Computed values

GdBiI6 (space group R-3); r2SCAN+rVV10; D_calc 5.65 g/cc; ΔE vs. competing phases 60 meV per atom; cohesive energy per atom 2.94 eV atom⁻¹